First-principles data

According to HSE06, Ca on Ga's site next to a vacancy of Ga in β-Ga2O3 (space group C2/m) (charge -1, spin 1/2, on the Ga site with 4 O at a mean 1.84 Å and the Ga site with 6 O at a mean 2.00 Å, about C1 symmetry, nucleus: Ca with 7 O at 2.16 to 2.83 Å, part of the defect, 2.37 Å from the atom with the most spin) (remark: the isotropic part lacks core polarization) has a Ca-43 hyperfine principal value with the smallest modulus of 1.01 MHz, a principal ⁴³Ca hyperfine coupling of middle magnitude of 1.44 MHz and a largest principal ⁴³Ca hyperfine interaction constant by absolute value of 1.59 MHz. According to HSE06, Ca on Hf's site next to N on O's site in monoclinic HfO2 (space group P21/c) (charge +2, spin 1/2, on the O site with 3 Hf at a mean 2.08 Å, about C1 symmetry, nucleus: Ca with 6 O at 2.11 to 2.32 Å and 1 N at 2.49 Å, part of the defect, 2.49 Å from the atom with the most spin) (remark: the isotropic part lacks core polarization) has a Ca-43 hyperfine principal value with the smallest modulus of -0.85 MHz, a principal ⁴³Ca hyperfine coupling of middle magnitude of -1.13 MHz and a largest principal ⁴³Ca hyperfine interaction constant by absolute value of -1.94 MHz.